First-principles data

With r²SCAN, we obtain for Ti6PdIn [Pm-3] a Ti 3d electron count per atom (filled states) of 2.9, a normalized first moment of the occupied Ti 3d projected density of states about EF of -1.13 eV, a Pd 4d electron count per atom (filled states) of 9.1, a normalized first moment of the occupied Pd 4d projected density of states about EF of -3.73 eV, an In 5s electron count per atom (filled states) of 1.2 and a normalized first moment of the occupied In 5s projected density of states about EF of -6.49 eV.
Calculations on CoRh4Pt [P4/mmm] with r²SCAN yield a bandwidth of hyperbolic dispersion of 0.00 eV and an average imaginary part of the interband relative permittivity (800–2500 nm) of 86.
With r²SCAN, we obtain for VCrMnIr [F-43m] an interband imaginary permittivity ε″ at 0.5 eV of 40, an interband imaginary permittivity ε″ at 0.75 eV of 24, an interband imaginary permittivity ε″ at 1 eV of 26, an interband imaginary permittivity ε″ at 1.25 eV of 25, an interband imaginary permittivity ε″ at 1.5 eV of 23 and an interband imaginary permittivity ε″ at 2 eV of 33.
With r²SCAN, we obtain for Ba2CaAlGe2 [Ibam] a volume of 30.4 Å^3/atom.
Calculations on Zr2Ni2Cu2InAl [P-4m2] with r²SCAN yield a Zr 4d electron count per atom (filled states) of 3.3, a normalized first moment of the occupied Zr 4d projected density of states about EF of -2.49 eV, a Ni 3d electron count per atom (filled states) of 8.9, a normalized first moment of the occupied Ni 3d projected density of states about EF of -1.84 eV, a Cu 3d electron count per atom (filled states) of 9.7 and a normalized first moment of the occupied Cu 3d projected density of states about EF of -3.47 eV.
With r²SCAN, we obtain for Ca2PbTeO6 [R3] a calculated minimum direct band gap with spin-orbit coupling of 3.07 eV.
With r²SCAN, we obtain for ordered Mg0.5Zn0.5SO4 [P21/c] a B0 of 76 GPa.
Calculations on La3Pd3Cu [C2/m] with r²SCAN yield a PDOS(EF) of lanthanum 5d orbitals per eV per atom of La of 1.10, a PDOS(EF) of lanthanum 4f orbitals per eV per atom of La of 0.092, a PDOS(EF) of palladium 4d orbitals per eV per atom of Pd of 0.13 and a PDOS(EF) of copper 3d orbitals per eV per atom of Cu of 0.087.